Simulation summary

formula & symmetry & functional & result & lab value \\
\hline
Bi3Pd7 & C2/m & r2SCAN & colour CIELAB (L*) 83; colour CIELAB (a*) 0.00; colour CIELAB (b*) 1; colour CIELAB (C*) 1 & - \\
AuRuNb2 & P4/mmm & r2SCAN & electrons per atom (filled shells, Nb 4d) 4.2; band centre from the Fermi level (filled shells, Nb 4d) -2.40 eV; electrons per atom (filled shells, Ru 4d) 7.2; band centre from the Fermi level (filled shells, Ru 4d) -2.84 eV; electrons per atom (filled shells, Au 5d) 9.6; band centre from the Fermi level (filled shells, Au 5d) -5.31 eV & - \\
Ag2PbRuBr8 & P2/m & r2SCAN+rVV10 & states at the Fermi level per eV per atom of its element (Ag 4d) 0.23; states at the Fermi level per eV per atom of its element (Pb 6s) 0.048; states at the Fermi level per eV per atom of its element (Pb 6p) 0.014; states at the Fermi level per eV per atom of its element (Ru 4d) 1.37; states at the Fermi level per eV per atom of its element (Br 4p) 0.20 & - \\
AuSc3O & I4/mcm & r2SCAN & states at Fermi level with spin-orbit coupling 0.25 per eV per atom & - \\
Ni2NbSe3 & P21/m & r2SCAN+rVV10 & mean interband ε2 from 800 to 2500 nm 11 & - \\
Mo2Mn2NaO10H3 & C2/m & r2SCAN+U & electrons per atom (filled shells, H 1s) 0.3; band centre from the valence band top (filled shells, H 1s) -7.81 eV & - \\
RhMg2Sc & P4mm & r2SCAN & wavelength (dip in reflectance) 470 nm; reflectance (dip in reflectance) 47 % & - \\
Mg14ZnSi & P-6m2 & r2SCAN & states at the Fermi level 0.38 per eV per atom & - \\
Sn2ZnAu & R3m & r2SCAN & absorption of a small sphere in water (400 to 700 nm) 8.6 μm²/μm³; absorption of a small sphere in water (700 to 1350 nm) 2.9 μm²/μm³ & - \\
La2Mn2Si2N & C2/m & r2SCAN & volume 19 Å³ per atom & - \\
K2LaBiTe4 & P2/m & r2SCAN+rVV10 & field gradient Vzz (La) 2.26 ×10²¹ V/m²; field gradient's asymmetry (La) 0.34; quadrupole coupling size (La) 11.2 MHz; highest NQR line (La) 2.38 MHz; field gradient Vzz (Bi) 6.15 ×10²¹ V/m²; field gradient's asymmetry (Bi) 0.67 & - \\
B1 thallium chloride & - & r2SCAN+rVV10 & bulk modulus 25 GPa & TlCl (Pm-3m): bulk modulus 23.5 GPa \\
Cd2MnI6 & P-31m & r2SCAN+U+rVV10 shifted to the HSE06 gap & refractive index at long wavelengths 2.22; electronic permittivity 4.91; refractive index at 589 nm 2.32; birefringence at long wavelengths 0.042; birefringence at 589 nm 0.050; Abbe number 16 & - \\
Sc6MgHf & P4/mmm & r2SCAN & formation energy 0.1 eV per atom & - \\
Ga3Ir4Mg & P4/mmm & r2SCAN & reflectance (450 nm) 45 %; reflectance (550 nm) 45 %; reflectance (633 nm) 46 %; reflectance (650 nm) 46 % & - \\
Ba4GeN4 & P-1 & r2SCAN & computed least direct gap slope with log volume -1.82 eV; hydrostatic bulk modulus 55.2 GPa & - \\
AuTe2I & Pmma & r2SCAN+rVV10 & elastic constant (C44) 25.3 GPa; elastic constant (C55) 18.5 GPa; elastic constant (C66) 6.1 GPa & - \\
Ca2Au3In & Fmmm & r2SCAN & states at Fermi level with spin-orbit coupling 0.45 per eV per atom & - \\
Rh5MgY2Ge2 & P4/mbm & r2SCAN & computed band gap 0.0 eV & - \\
CrNi5 & P-62m & r2SCAN & field gradient Vzz (Cr) -2.52 ×10²¹ V/m²; field gradient's asymmetry (Cr) 0.00; quadrupole coupling size (Cr) 9.15 MHz; highest NQR line (Cr) 4.58 MHz & - \\
Ni8HfMg3 & R3m & r2SCAN & unscreened plasma energy of free electrons 3.87 eV; least unscreened plasma energy over polarisations 3.80 eV; lowest plasmon 10.23 eV; plasmonic quality −ε1/ε2 at 633 nm 0.53; sunlight absorbed by an opaque piece 35 %; daylight through a 10 nm film 28 % & - \\
YAg2KCl6 & R3 & r2SCAN+rVV10 & electrons per atom (filled shells, K 3p) 6.0; band centre from the valence band top (filled shells, K 3p) -12.50 eV; electrons per atom (filled shells, Ag 4d) 9.9; band centre from the valence band top (filled shells, Ag 4d) -1.90 eV; electrons per atom (filled shells, Y 4d) 1.6; electrons per atom (filled shells, Cl 3p) 5.6 & - \\
Al4Zr2HfC6 & R-3m & r2SCAN & formation energy -0.6 eV per atom & - \\
trigonal yttrium oxysulfide & - & r2SCAN shifted to the HSE06 gap & onset of direct absorption at 1 per μm 4.77 eV; computed onset above band gap 0.63 eV; onset of direct absorption at 10 per μm 5.50 eV; direct absorption at 589 nm 0.00 per μm; efficiency of an ideal solar cell 0.5 μm thick by direct absorption 0.0 % & - \\